DFT results

crystal	symmetry	case	method	remark	surface formation energy [J m⁻²]
Ni2Co3Fe2	C2/m	(100) face, 7.7 Å film	EAM (force field)	-	2.1
NpAsS	P4/nmm	(100) surface, 5.7 Å film	MS1	doubtful: it includes the strain energy of another functional's geometry	1.0